According to hybrid DFT (HSE06), Pb_W in free-standing monolayer 2H-WS2 (remark: the same atoms are lower as another defect; such sites, shapes and spins missed their lab check) has a Bader charge of the Pb atom in charge state -1 of 1.19 e, a total magnetic moment (spin only) in charge state -2 of 0.0 μB, a d_min(Pb–S) in charge state -2 of 2.60 Å and a Bader charge of the Pb atom in charge state -2 of 1.21 e.